Simulation summary

Compound, Symmetry, System, Method, Result, observed
ordered Cd0.625Zn0.375S, "P3m1, no. 156", "In_Cd center (site 2 of 5), on 1 of 15 sublattice sites", hybrid DFT (HSE06), calculated largest energy gap near the Fermi level 1.792 eV; calculated energy gap between occupied and unoccupied states 0.000 eV, -
Rb3BiF6, "R3, no. 146", -, hybrid DFT (HSE06), calculated largest energy gap near the Fermi level 6.254 eV; calculated energy gap between occupied and unoccupied states 6.254 eV, -
alpha-yttrium sulfofluoride, -, "As_S center, on 1 of 8 sublattice sites", PBE0, calculated largest energy gap near the Fermi level 1.614 eV; calculated energy gap between occupied and unoccupied states 1.614 eV; net spin magnetization integrated over the cell 1 μ_B; max. atomic spin moment ms 0.512 μ_B, -
geikielite (MgTiO3), R-3, -, DFT-LDA, calculated largest energy gap near the Fermi level 3.615 eV; calculated energy gap between occupied and unoccupied states 3.615 eV, band gap 3.7 eV (geikielite)